DFT results

Xe hopping along O-Si⁴⁺-O at a Si(001)/SiO2 interface, model B (around 16: Si-O-Si 143° and 152°) at +2.0% strain with charge +1 | PET-MAD (a learned potential) | formation energy relative to the equally charged host, with the atom's chemical potential taken in crystalline Si: -7.43 eV | migration energy barrier: 2.20 eV
B hopping along Si³⁺-O-Si⁴⁺ at a Si(110)/SiO2 interface, model E (across 2: Si-O-Si 121°) with charge +1 | PET-MAD (a learned potential) | formation energy relative to the equally charged host, with the atom's chemical potential taken in crystalline Si: 3.15 eV | reaction energy of the hop: -0.0912 eV
O hopping along O-Si⁴⁺-O in amorphous SiO2, model E (around 41: Si-O-Si 123° and 120°) with charge -1 | PET-MAD (a learned potential) | formation energy relative to the equally charged host, with the atom's chemical potential taken in crystalline Si: 3.97 eV | reaction energy of the hop: 0.0857 eV
a-SiO$_{2}$ model A with H migrating along O-Si(IV)-O around site 40 (Si-O-Si = 128° and 128°, charge state +1) | HSE06 (CP2K, on relaxed structures) | formation energy relative to the equally charged host, with the atom's chemical potential taken in crystalline Si: -5.16 eV | reaction energy of the hop: 0.530 eV
-2.4%-strained Si(111)/SiO$_{2}$ interface model A with F migrating across site 22 on the Si³⁺–O–Si⁴⁺ path (θ(Si–O–Si) = 141°, total charge -1) | HSE06 | formation energy relative to the equally charged host, with the atom's chemical potential taken in crystalline Si: -3.04 eV | reaction energy of the hop: 0.790 eV | migration energy barrier: 2.66 eV
Sb hopping along O-Si⁴⁺-S(for O) at a Si(110)/SiO2 interface, model E (around 25: Si-O-Si 157° and 138°) at +1.5% strain with charge +1 | PET-MAD (a learned potential) | formation energy relative to the equally charged host, with the atom's chemical potential taken in crystalline Si: 3.01 eV | reaction energy of the hop: -0.828 eV
H hopping along Zn(for Si⁰)-Si³⁺-O at a Si(110)/SiO2 interface, model H (entry 52: Si-Si 2.31 Å, Si-O-Si 146°) at +1.0% strain with charge -1 | r2SCAN (VASP, relaxed) | formation energy relative to the equally charged host, with the atom's chemical potential taken in crystalline Si: -2.50 eV | reaction energy of the hop: 1.40 eV
Be hopping along Si¹⁺-O-Si⁴⁺ at a Si(110)/SiO2 interface, model C (across 10: Si-O-Si 135°) at +3.0% strain with charge +1 | HSE06 (VASP, on relaxed structures) | formation energy relative to the equally charged host, with the atom's chemical potential taken in crystalline Si: -1.85 eV | migration energy barrier: 1.18 eV
thallium moving along the O-Al-O linkage formed by aluminum substitution for Si⁴⁺ at a rough interface between Si(001) and SiO$_{2}$, in a cell of charge -1 (around site 19, Si-O-Si angles of 142° and 132°) | HSE06 (VASP, on a learned potential's structure) | formation energy relative to the equally charged host, with the atom's chemical potential taken in crystalline Si: -1.67 eV | migration energy barrier: 0.0358 eV
aluminum diffusion via O–Si⁴⁺–O around site 25 in the +1.5%-strained SiO$_{2}$/Si(110) interface model E with net charge +1 (∠Si–O–Si = 157° and 138°) | r2SCAN (CP2K, relaxed) | formation energy relative to the equally charged host, with the atom's chemical potential taken in crystalline Si: 1.18 eV | reaction energy of the hop: -0.169 eV
interfacial Li diffusion step along O-Si⁴⁺-O in thick Si(001)/SiO$_{2}$ (model D, site 21, θ(Si-O-Si) = 135° and 130°, q = +1) | HSE06 | formation energy relative to the equally charged host, with the atom's chemical potential taken in crystalline Si: -2.84 eV | reaction energy of the hop: 0.0798 eV | migration energy barrier: 0.601 eV
N jump across Si(II)-O-Si(IV) bridge no. 27 (bond angle 161°) in model A of the SiO$_{2}$/Si(001) interface with total charge +1 | PET-MAD (a learned potential) | formation energy relative to the equally charged host, with the atom's chemical potential taken in crystalline Si: 2.76 eV | migration energy barrier: 0.535 eV